## SrTiO3 with an amorphous structure, reaction Sr-O + HF → Sr-F + H-O of one molecule with one Sr-O bond, at one 2.54 Å bond picked for a low product, with the attacked Sr bonded to 7 O, and the leaving O to 1 Ti and 3 Sr at angles of 100°, 104° and 146° to the bond
r2SCAN+rVV10 results
remark: a learned potential made the glass; other bonds change too; the molecule falls apart with no barrier; the attacked bond doesn't fully break
ZPE correction to ΔE_rxn (relative to the separated gas molecule and glass): 0.10 eV

## AlSb (F-43m) with Ge on 3.12% of the Al sites (5.4×10²⁰ cm⁻³), periodic array of neutral dopants, at the undoped r2SCAN+rVV10 lattice, no spin-orbit coupling
HSE06 on r2SCAN geometries results
remark: not checked against measurements; a negative gap means that bands overlap
theoretical bandgap from the top of the filled bands to the bottom of the empty bands in the doped cell, on the sampled k-mesh: -0.038 eV

## zinc-blende aluminum antimonide, lithium interstitial defect (Li_i)
DD-RSH-CAM + a hydrogenic model with r2SCAN's band mass results
remark: a lower state may be missing; spin-orbit coupling matters here, and is left out; this method missed its lab check
charge-state transition level (0/1+) referenced to the VBM: 1.76 eV
charge-state transition level (0/1+) under the CBM: 0.03 eV

## substitutional rhodium on an tantalum site in a-Ta50N32O18, mean over sites
PBEsol on r2SCAN geometries results
remark: not checked against measurements; a learned potential made the glass; only 2 sites gave a value; sites were chosen for an easy hop of the host's atom
Eb(solute–V_Ta), neighbouring pair, positive for attraction: -0.63 eV

## clean h-La2O3(0001), reaction La(CH3COO)3* + 3 H* (on O) → La vacancy holding 3 H + La(CH3COO)3(g) at a top La atom (originally bonded to 6 O), 1.20 nm² cell
rev-vdW-DF2//r2SCAN+rVV10 results
remark: not checked against measurements; a state may be metastable
energy change on desorption of the etch product: 4.20 eV

## single adatom of Au at a step of type A (square microfacet) on Pt(111)
transition-state theory on PBEsol results
remark: the same calculation in r2SCAN+rVV10 missed its lab check on barriers
step-down hop rate per path at 25 °C: 8.7e+08 s⁻¹
step-down hop rate per path at 100 °C: 3.6e+09 s⁻¹
step-down hop rate per path at 250 °C: 1.8e+10 s⁻¹
step-down hop rate per path at 400 °C: 4.5e+10 s⁻¹

## MgO (Fm-3m), B on Mg's site next to Na on Mg's site, charge -1, Cs symmetry, local vibrational mode: the 3rd highest of 3
RPBE at r2SCAN's lattice results
remark: its lab check passed, but had no case like this; may lie within the host's longitudinal optical band
harmonic frequency: 701 1/cm

## amorphous mixed oxide of indium, gallium and zinc in the atomic proportions 1:2:1, In atom (with a share of the trapped electrons; neighbours O at 2.10, 2.12, 2.26 and 2.57 Å; nearest metal Ga at 2.72 Å; 1.48 Å from the defect) at an O vacancy with one H 3.3 Å away (charge -1; as H on metal; the missing O was bonded to 2 Ga and 1 Zn; the metals nearest to the vacant site are In at 1.5 Å, Ga at 1.8 Å, Zn at 2.1 Å, In at 3.2 Å and Ga at 3.3 Å)
HSE06 ΔSCF on r2SCAN geometries results
remark: not checked against measurements; a learned potential made the glass; metals trap two of the electrons, and in HSE06 such forms are almost never as stable as charge +1; without the cell's charged background, about 0.2 eV higher per unit of positive charge
In 3d core-level binding energy shift relative to the In average in the defect-free film: -0.61 eV